Simulation summary

francisite (BiCu3O2(SeO3)2Cl) by HSE06 hybrid DFT => magnitude of the largest Cu magnetic moment within atomic spheres 0.75 μB, magnitude of the largest O magnetic moment within atomic spheres 0.19 μB
V7O13 (P1, #1) by HSE06 hybrid DFT => magnitude of the largest V magnetic moment within atomic spheres 1.43 μB